Calculated properties

| Compound | Space group | Theory | Remark | Energy relative to the composition-weighted average of W2Al and W2C in their I4/mcm forms [meV/atom] |
|---|---|---|---|---|
| Al1 C3 W8 | P422, No. 89 | MS-PBEl | doubtful: the cell and its end members may not have kept one structure | 68.05 |